formula & case & theory & remark & result \\
\hline
3-layer-thick MoS$_2$ nanosheet in AbA/BcB/CaC registry & stacking written from the bottom layer up, anion sites capitalized & DFT (LDA) & not checked against measurements & average electrostatic potential at the atoms of layer 2 relative to those of layer 1 (layers numbered from the bottom) -68.6 mV; average electrostatic potential at the atoms of layer 3 relative to those of layer 2 (layers numbered from the bottom) -96.6 mV \\
5-layer stack of BN in Ab Ca Ab Bc Ca stacking & stacking written from the bottom layer up, anion sites capitalized & rev-vdW-DF2 with spin-orbit coupling & not checked against measurements & average electrostatic potential at the atoms of layer 2 relative to those of layer 1 (layers numbered from the bottom) -102.9 mV; average electrostatic potential at the atoms of layer 3 relative to those of layer 2 (layers numbered from the bottom) 137.7 mV; average electrostatic potential at the atoms of layer 4 relative to those of layer 3 (layers numbered from the bottom) 140.2 mV; average electrostatic potential at the atoms of layer 5 relative to those of layer 4 (layers numbered from the bottom) 108.1 mV \\
4-layer stack of H-MoTe2 in AbA BcB AbA BaB stacking & stacking written from the bottom layer up, anion sites capitalized & rev-vdW-DF2 & not checked against measurements & average electrostatic potential at the atoms of layer 2 relative to those of layer 1 (layers numbered from the bottom) -43.4 mV; average electrostatic potential at the atoms of layer 3 relative to those of layer 2 (layers numbered from the bottom) 52.6 mV; average electrostatic potential at the atoms of layer 4 relative to those of layer 3 (layers numbered from the bottom) -7.7 mV \\
van der Waals stack of 4 WSe$_2$ monolayers in the sequence AbA–BaB–AbA–BaB & stacking written from the bottom layer up, anion sites capitalized & DFT (LDA) & not checked against measurements & average electrostatic potential at the atoms of layer 2 relative to those of layer 1 (layers numbered from the bottom) 13.1 mV; average electrostatic potential at the atoms of layer 3 relative to those of layer 2 (layers numbered from the bottom) 0.0 mV; average electrostatic potential at the atoms of layer 4 relative to those of layer 3 (layers numbered from the bottom) -13.1 mV \\
5-layer stack of WS2 in AbA BcB CbC BaB AcA stacking & stacking written from the bottom layer up, anion sites capitalized & rev-vdW-DF2 with spin-orbit coupling & not checked against measurements & average electrostatic potential at the atoms of layer 2 relative to those of layer 1 (layers numbered from the bottom) -51.9 mV; average electrostatic potential at the atoms of layer 3 relative to those of layer 2 (layers numbered from the bottom) -0.7 mV; average electrostatic potential at the atoms of layer 4 relative to those of layer 3 (layers numbered from the bottom) -60.1 mV; average electrostatic potential at the atoms of layer 5 relative to those of layer 4 (layers numbered from the bottom) -68.5 mV \\
4-layer MoSe$_2$ slab with the stacking sequence AbA/BaB/AcA/CaC & stacking written from the bottom layer up, anion sites capitalized & rev-vdW-DF2 with spin-orbit coupling & not checked against measurements & average electrostatic potential at the atoms of layer 2 relative to those of layer 1 (layers numbered from the bottom) 9.0 mV; average electrostatic potential at the atoms of layer 3 relative to those of layer 2 (layers numbered from the bottom) -52.3 mV; average electrostatic potential at the atoms of layer 4 relative to those of layer 3 (layers numbered from the bottom) -11.4 mV \\